Simulation summary

GGA-PBE run on Ca-Mg-Bi compound CaMg2Bi2 in P-3m1, No. 164 finished: calculated VBM–CBM gap = 0.56 eV